{"formula": "GeSiO4", "sg": "P21", "case": "neutral O interstitial, 24-atom cell, from the pure elements", "xc": "PBEsol", "energy of formation [eV]": 1.69}
{"formula": "Hf2ZrS4Se2", "sg": "C2/m", "case": "neutral Se vacancy, 27-atom cell, from the pure elements", "xc": "PBE+D3(BJ)", "energy of formation [eV]": 3.25}